First-principles data

Task: estimate the RPBE//rev-vdW-DF2 result for CH2CH(ads) → CH2(ads) + CH(ads) on Mo(111) (remark: not checked against measurements).
Answer: ΔE_rxn (species adsorbed separately) -0.10 eV

Q: What does rev-vdW-DF2 give for the reaction Ru(tmm)(CO)3* + O* → Ru(tmm)(CO)2* + CO2* on Ru(10-15) (tmm: trimethylenemethane) (remark: this method puts whole depositions too far uphill)?
A: The ΔE_rxn (species adsorbed separately) is -0.02 eV.